At the PBEsol on HSE06 geometries level, the C-C pair (CSi–CSi) in zinc-blende silicon carbide (3C polytype, charge +1, spin 1/2, about Cs symmetry, nucleus: C with 1 C at 1.53 Å and 3 Si at 1.96 to 1.97 Å, 3.15 Å from the atom with the most spin, mean of 2 alike) shows an isotropic ¹³C hyperfine coupling a of 5.81 MHz, an axial ¹³C hyperfine coupling b (A∥ = a + 2b) of 2.86 MHz and a net spin on the atom (in its Voronoi cell) of 0.026 electrons.